We ran r²SCAN+rVV10 on rescaled r²SCAN geometries on interstitial S (Sᵢ) in titanium aluminide (TiAl) in P4/mmm, tetragonal (1 bar S₂ atmosphere, in the absence of compound formation) (remark: not checked against measurements; run without spin, though r2SCAN would give the crystal moments; beyond the dilute limit, so only a formal value) and found that its log₁₀ solubility of S (S/host atomic ratio) at 100 °C is -1.3. When S at a vacancy trap site in rhodium (Rh) in Fm3̄m, cubic (equilibrium vacancies, 1 bar H₂S + 1 bar H₂, compound formation excluded) is calculated with r²SCAN+rVV10 on rescaled r²SCAN geometries (remark: not checked against measurements), the log₁₀ solubility of S (S/host atomic ratio) at 100 °C is -15.0, the log₁₀ solubility of S (S/host atomic ratio) at 400 °C is -8.8 and the log₁₀ solubility of S (S/host atomic ratio) at 800 °C is -5.8. We ran DFT (r2SCAN) on interstitial S (Sᵢ) in nickel monoaluminide (NiAl) in Pm3̄m, cubic (1 bar S₂ atmosphere, in the absence of compound formation) (remark: not checked against measurements) and found that its log₁₀ solubility of S (S/host atomic ratio) at 100 °C is -53.7, its log₁₀ solubility of S (S/host atomic ratio) at 400 °C is -31.6 and its log₁₀ solubility of S (S/host atomic ratio) at 800 °C is -21.3. When interstitial S (Sᵢ) in copper (Cu) in Fm3̄m, cubic (1 bar S₂ atmosphere, in the absence of compound formation) is calculated with PBEsol on rescaled r²SCAN geometries (remark: not checked against measurements), the log₁₀ solubility of S (S/host atomic ratio) at 100 °C is -30.9, the log₁₀ solubility of S (S/host atomic ratio) at 400 °C is -19.2 and the log₁₀ solubility of S (S/host atomic ratio) at 800 °C is -13.8.